Computed values

[HSE06+BSE] CH7Ga3O [P-1], ε_biax = -3.6% in the (010) plane, all other strains zero: binding energy of the lowest direct exciton = 0.972 eV, energy of the lowest bright exciton = 2.589 eV
[HSE06+BSE] delafossite silver aluminate [R-3m], uniaxial [11-20] strain of -1.5%: binding energy of the lowest direct exciton = 0.363 eV, energy of the lowest bright exciton = 3.913 eV, onset of strong absorption (10 per μm) = 3.699 eV, reflectance at 589 nm = 17.96 %, refractive index at 589 nm = 2.471
[HSE06+BSE] C5H3BrN2Se2 [P1], at a pressure of 4 GPa: binding energy of the lowest direct exciton = 0.599 eV, energy of the lowest bright exciton = 2.549 eV
[HSE06+BSE] Cs2ScI5 [P4/mmm], +1.5% uniaxial strain along [001]: binding energy of the lowest direct exciton = 1.231 eV, energy of the lowest bright exciton = 2.188 eV